Simulation summary

formula	space group	system	experiment	theory	remark	ionization energy [eV]
SSn(010) slab	Pnma, no. 62	8.1 Å thick film	SSn (Pnma): ionisation energy 4.71 eV (single crystal, 300 K, XPS)	GGA-PBE	-	5.14
HgSeTeZn(11-20) slab	R3m, no. 160	6.5 Å thick film	-	HSE	-	5.75
Ga3As2Sb	P3m1	(11-20) surface, 6.2 Å film	-	vdW-DF-cx	-	4.93
In2PSb	-	(11-20) thin film, slab thickness ca. 9 Å, Miller indices {110} referred to the underlying cubic lattice	-	rVV10	-	4.92
SnSSe	P21/m	sheet, 1 layer	-	HSE06@PBE	-	6.65
HfOS(001) slab	P2_13, no. 198	8.4 Å thick film	-	GGA-PBEsol	-	5.11
Mg3HgSTe3	P3m1	(11-20) surface, 6.7 Å film	-	PW91	-	5.40
F6Li2Sn(10-10) slab	P-31m, no. 162	8.7 Å thick film	-	GGA-PBE	-	8.87
Ga2AlN3	P3m1	(11-20) surface, 7.9 Å film	-	GGA-PBEsol	-	5.67
N2ScY(100) slab	P4/nmm, no. 129	10.1 Å thick film	-	vdW-DF-cx	-	3.14
AlAs2Ga(11-20) slab	P3m1, no. 156	10.0 Å thick film	-	GGA-PBE	-	5.26
SSeSr2(110) slab	P4/mmm, no. 123	9.3 Å thick film	-	HSE06@PBE	-	5.19
GeSe6Sn2	C2/m, no. 12	2D sheet, layer count 1	-	PBE+D3(BJ)	-	5.77
GeMgN2(11-20) slab	P3m1, no. 156	9.6 Å thick film	-	SCAN	-	5.04
O2PbZn	P4mm, no. 99	2D sheet, 2L	-	r²SCAN	doubtful	4.26
In2GaAs2Sb	Imm2	(010) surface, 19.6 Å film	-	HSE03	-	4.81
Ge2S3Se	-	2D sheet	-	PBE+D3	doubtful	6.04
Bi2Te3	R-3m, no. 166	2D sheet, layer count 1	Bi2Te3 (R-3m): ionisation energy 5.3 eV (photoemission threshold)	PBE+D3(BJ)	-	5.36
CdInAlO4	R3m	(11-20) surface, 6.7 Å film	-	PW91	-	6.05
InGaAlAs3	P3m1	(11-20) surface, 6.3 Å film	-	GGA-PBE	-	5.12
MgCdZnO3	P3m1	(11-20) surface, 9.4 Å film	-	HSE06@PBE	-	6.41
LaScTe3	P3m1, no. 156	2D sheet, 2L	-	PBE+D3(BJ)	doubtful	4.17
GaAl2AsSb2	Imm2	(010) surface, 19.1 Å film	-	PBE0@PBE	-	5.49
ZnAsS	Pnma	(010) surface, 7.4 Å film	-	GGA-PBEsol	-	4.64